* SiH₃OC(CH₃)(CHC(CH₃)(O))/CoSi₂(111) (Si-terminated): optB88-vdW//rev-vdW-DF2 (remark: the same calculation in rev-vdW-DF2 missed its lab check; a lower, chelated state may have been missed) ΔE_ads (negative for stable adsorption) -1.25 eV, formation energy (gas-phase reference states: CH₄, H₂O, SiH₄, H₂) 3.75 eV
* H₂O/chlorinated m-HfO₂(-111) with 2.3 terminal + 6.9 bridging Cl nm⁻², non-dissociative adsorption, θ = 0.76 nm⁻²: RPBE-D3//r²SCAN+rVV10 (remark: not checked against measurements) binding energy to the surface (negative if bound) -0.15 eV